Nd3TiSb5 (P63/mcm), (10-10) surface | r²SCAN | surface energy per unit area 0.55 J/m2
(001) Ti2NbZn surface (I4/mmm) | r²SCAN | surface energy per unit area 1.91 J/m2
Ce3Bi2S (Immm), (101) surface | r²SCAN | surface energy per unit area 0.77 J/m2
lakargiite (calcium zirconate), (100) surface plane | r²SCAN+rVV10 | surface energy per unit area 1.58 J/m2